DFT results

orthorhombic La$_5$Bi$_4$Se(011) slab (Immm) by GGA-PBEsol -> surface energy per unit area 0.7 J/m^2